Compound  Symmetry  System  Theory  Remark  Result
otherwise clean Si(001)-2×1  -  reaction SiHCl2* → SiCl2* + H* (decomposition of an adsorbed fragment; the group's H moves to a surface Si atom that is three or more bonds from its site, and its Si atom bonds to a surface Si atom that is bonded to its site) at neighbouring atoms of two dimers in one row (Si-SiHCl2 and Si-H), 2.36 nm² cell  HSE06-D3(BJ)//r2SCAN+rVV10  not checked against measurements; the reference surface isn't in its lowest form; the reference surface relaxed to a lower form  reaction energy -0.66 eV; reaction energy (to the product, at the best site found) -0.79 eV
wurtzite AlN  P63mc  Y on Al's site next to Zn on Al's site, in its lowest form at each charge  HSE06  not checked against measurements  change in formation energy at a hydrostatic volume change of -1.5% (charge 0) 310 meV; change in formation energy at a hydrostatic volume change of +1.5% (charge 0) -304 meV; change in formation energy at -2% biaxial strain in the (001) plane (charge 0) 781 meV; change in formation energy at +2% biaxial strain in the (001) plane (charge 0) -840 meV; change in formation energy at -1% strain under uniaxial stress along [100] in the most favourable orientation (charge 0) 133 meV; change in formation energy at +1% strain under uniaxial stress along [100] in the most favourable orientation (charge 0) -154 meV
elementary step MoF₆* → MoF₅* + F* on CH₃-covered Mo(110) with 3.6 preadsorbed CH₃ per nm²  -  1.12 nm² cell  rev-vdW-DF2  this method missed its lab check on clean surfaces' barriers; any barrier to entering the layer is left out; the saddle is mainly another motion than the bond's breaking; further bonds break past the saddle  energy of the transition state relative to the gas-phase reactant -2.16 eV
As2Se3  C2/m  Ca on As's site, on the 4i site with 6 Se neighbours at a mean 2.68 Å  HSE06  a further charge may be stable; this method missed its lab check  highest stable charge 0.00 e; lowest stable charge -1 e